r²SCAN predicts that Mo (Im-3m) (stretched equally in all directions within (111), thickness unconstrained) (remark: past the first instability in r2SCAN) has an interatomic distance of the Mo-Mo neighbours stretched most by the load at 18% biaxial strain of 3.144 Å, an interatomic distance of the Mo-Mo neighbours stretched most by the load at 20% biaxial strain of 3.192 Å, an interatomic distance of the Mo-Mo neighbours stretched most by the load at 22% biaxial strain of 3.240 Å and an interatomic distance of the Mo-Mo neighbours stretched most by the load at 24% biaxial strain of 3.288 Å.